Computed values

| Crystal | Space group | System | Functional | Remark | Result |
|---|---|---|---|---|---|
| Ba3Au2Ge2 | Immm | - | DFT (r2SCAN) | - | electric field gradient (EFG) V_zz at gold nuclei 31.4 ×10²¹ V/m²; EFG asymmetry parameter η at the Au site 0.46; magnitude of C_Q(Au) 416 MHz; highest nuclear quadrupole resonance frequency of gold 215 MHz |
| BaZr(BO₃)₂ | R3̄, #148 | substitutional lanthanum impurity at the barium site, at the defect's most favorable μ limit | r²SCAN with HSE06 band edges | further charges may be stable | formation energy (charge +1, Fermi level at VBM) -3.10 eV; formation energy (charge -3, Fermi level at VBM) 19.49 eV |